Simulation summary

crystal; space group; functional; elastic stiffness constant C46 [GPa]
Al4GeO8; C2/m, #12; DFT (r2SCAN); -6.3